Computed values

## NiAl2O4 (space group Fd-3m, No. 227), -1.5% strain applied along the [110] axis
rigid-ion Morse (force field) results
strain energy per atom: 1.573 meV/atom
uniaxial stress (tension positive): -3.607 GPa

## Bi4S3Te3 (space group R3m, No. 160), under biaxial strain of +1% in the (0001) plane
MACE-MPA-0+D3(BJ) (machine-learned potential) results
strain energy per atom: 1.193 meV/atom
direction-averaged in-plane stress σip (positive for tension): 0.632 GPa

## Ga3AlSb4 (space group Pmm2, No. 25), -0.75% strain applied along the [010] axis
PET-MAD-S 1.6+D3(BJ) (machine-learned potential) results
strain energy per atom: 0.372 meV/atom
uniaxial stress (tension positive): -0.559 GPa

## Zr2O3S (space group Pmm2, No. 25), under biaxial strain of -1% in the (001) plane
GGA-PBE results
strain energy per atom: 2.225 meV/atom
direction-averaged in-plane stress σip (positive for tension): -1.997 GPa

## RbCdSb (space group P4/nmm, No. 129), (001) in-plane biaxial strain of +2.4%, no out-of-plane cell relaxation
GGA-PBEsol results
remark: doubtful
strain energy per atom: 5.765 meV/atom

## HfZrS4, sheet, +6% biaxial strain in its plane
GGA-PBE results
strain energy per atom: 72.66 meV/atom
average in-plane stress (tensile positive): 4.422 N/m

## ScTaB2 (space group Pmn21), +0.75% uniaxial strain along [010]
PET-MAD-S 1.6 (machine-learned potential) results
strain energy per atom: 0.683 meV/atom
uniaxial stress (tension positive): 2.395 GPa

## MoSSe (space group P-6m2, No. 187), under biaxial strain of +1% in the (0001) plane
PBE+D3(BJ) results
strain energy per atom: 2.627 meV/atom
direction-averaged in-plane stress σip (positive for tension): 2.424 GPa

## ScTlS2 (space group P6_3/mmc, No. 194), under biaxial strain of -1% in the (10-10) plane
r²SCAN results
strain energy per atom: 1.707 meV/atom
direction-averaged in-plane stress σip (positive for tension): -1.192 GPa

## Ba2TiSnO6 (space group P4/mmm), -0.5% biaxial strain in the (001) plane
rigid-ion Morse (force field) results
strain energy per atom: 0.547 meV/atom
direction-averaged in-plane stress σip (positive for tension): -1.309 GPa

## β-tridymite SiO2, applied [0001]–[1-100] shear of +2.25%
Vashishta (force field) results
strain energy per atom: 0.565 meV/atom
shear stress τ: 0.466 GPa

## CrTiHfN3 (space group P3m1, No. 156), (0001) in-plane biaxial strain of +2%, no out-of-plane cell relaxation
SevenNet-0 (machine-learned potential) results
strain energy per atom: 17.12 meV/atom
direction-averaged in-plane stress σip (positive for tension): 12.68 GPa

## Ge4N4OS (space group Cm, No. 8), under biaxial strain of -2% in the (001) plane
MACE-MPA-0 (machine-learned potential) results
strain energy per atom: 7.193 meV/atom
direction-averaged in-plane stress σip (positive for tension): -4.061 GPa

## hexagonal WSi2 (space group P6_222, No. 180), under biaxial strain of +1% in the (11-20) plane
GGA-PBEsol results
strain energy per atom: 4.226 meV/atom
direction-averaged in-plane stress σip (positive for tension): 5.071 GPa

## SrAg2Hg (space group Cmcm, No. 63), +2.4% strain applied along the [001] axis
GGA-PBE results
remark: doubtful
strain energy per atom: 1.268 meV/atom

## Ga2AlBN4 (space group Pm, No. 6), (001) in-plane biaxial strain of -3%, no out-of-plane cell relaxation
GGA-PBEsol results
strain energy per atom: 30.30 meV/atom
direction-averaged in-plane stress σip (positive for tension): -17.64 GPa